a-InGaZnO4 at a low density of 4.75 g/cm³, O atom (bonded to 1 In and 2 Ga at 1.82 to 2.27 Å), defect-free, melt-quenched sample 5 | r2SCAN with semicore states (remark: such values missed their lab check; a learned potential made the glass) | quadrupole coupling C_Q of ¹⁷O 4.64 MHz